α-cristobalite SiO2(101) with 4.9 single silanols per nm², C atom (in C8H21HfN2; bonded to 3 H and C; one of 4 alike) of the adsorbed product of the step O-Hf(NEt2)3* → O-HfH(NEt2)2* + EtN=CHMe (earlier: Hf(NEt2)4 binds at O-H and loses NEt2 as HNEt2), coverage 0.61 per nm² by HSE06 ΔSCF on r²SCAN+rVV10 geometries (remark: not checked against measurements; the product may have lower forms) -> core-level C 1s binding-energy shift (relative to C bonded to 3 H and C in gaseous Hf(NEt2)4) 0.03 eV
Ru(0001) with one hcp-bound O atom per four top-layer Ru atoms (2×2 periodicity), C atom (in C7H9; bonded to 2 H and 2 C) of the adsorbed product of the step Ru(EtCp)2 → Ru(EtCp)* + EtCp*, at a coverage of 0.99/nm² by r²SCAN ΔSCF on r²SCAN+rVV10 geometries (remark: its lab check passed, but had no case like this; the product may have lower forms) -> C 1s binding energy (referenced to the Fermi level, calibrated to one measured line) 284.88 eV
IGZO (InGaZnO4) (P2/m), vacancy-H pair (V_Zn–H_i), Ga and Zn ordered in rows, charge -1, Cs symmetry, local vibrational mode: the highest of 3, mainly a stretch of O-H by r²SCAN -> change in harmonic wavenumber upon deuteration at the defect's H site -960.2 cm⁻¹, ratio of harmonic wavenumbers before and after replacing the H atom in the defect with deuterium 1.374, Δω_harm (¹⁶O → ¹⁸O at an O site 0.98 Å from the defect H) -11.5 cm⁻¹
diamond cubic Si (Fd-3m), Sb on Si's site next to interstitial Si, charge 0, spin 1/2, about Cs symmetry, nucleus: Si with 4 Si at 2.33 to 2.40 Å, 3.21 Å from the atom with the most spin, mean of 2 alike by DD-PBE0 on HSE06 geometries (remark: the isotropic part lacks core polarization) -> isotropic HFCC of ²⁹Si -21.5 MHz, ²⁹Si dipolar hyperfine coupling T (A∥ = a_iso + 2T) -1.05 MHz
baddeleyite-type hafnium oxide, Al incorporated on the Hf sublattice (Al_Hf), charge -1, atom: Hf with 7 O at 2.05 to 2.25 Å, 3.7 Å from the defect by HSE06 ΔSCF on r²SCAN geometries (remark: such values missed their lab check, which had only other elements; the frozen core may make Hf's shifts 10 to 20% too large) -> change in hafnium 4f binding energy from its perfect-crystal value -0.41 eV
elementary step Mo(PF2)2(PF3)2* + * → Mo(PF2)2(PF3)* + PF3* on Mo(110) by rev-vdW-DF2 (remark: this method missed its lab check; only an estimate, as no saddle converged) -> energy barrier for the surface reaction from the adsorbed initial state 0.59 eV